At the transition-state theory on HSE06-D3(BJ)//r2SCAN+rVV10 level, acetone adsorbed on methylated a-SiO2 representing SiOCH, with surface densities of 2.8 nm⁻² for Si-CH3 and 1.4 nm⁻² for OH (1.45 nm² periodic slab model) (remark: not checked against measurements; one patch of a glass that a learned potential made; the slab may have a lower form) shows a Arrhenius activation energy of molecular desorption (250 °C) of 0.76 eV, a log10 of the rate constant of molecular desorption in s⁻¹ (150 °C) of 7.8, a log10 of the rate constant of molecular desorption in s⁻¹ (250 °C) of 9.5, a log10 of the rate constant of molecular desorption in s⁻¹ (350 °C) of 10.7 and a log10 of the rate constant of molecular desorption in s⁻¹ (450 °C) of 11.5.